- LiCaH3 (Pnma), element: H, temperature: 600, vacancies: 2: PET-MAD corrected by r²SCAN, by classical dynamics log10 H self-diffusivity (or upper limit) in MD simulations with a DFT-corrected force field at T = 600 K and 2% H-site vacancy concentration -5.53 cm²/s, base-10 logarithm of the partial ionic conductivity of hydrogen at 600 K with 2% of H sites unoccupied (value or upper bound) -0.19 log₁₀ of S/cm, H diffusion activation energy E_a (2% of H sites vacant, MD with a DFT-corrected MLIP) 0.22 eV